According to PBEsol+U+V, Br1 Cl1 Fe1 (Cmc2₁, #36) (element: Fe) has a mean Hubbard parameter U from linear-response calculations of 5.55 eV, a linear-response inter-site V averaged over the ligands of 0.07 eV and a d character of the VBM (PBEsol+U+V) of 8 %.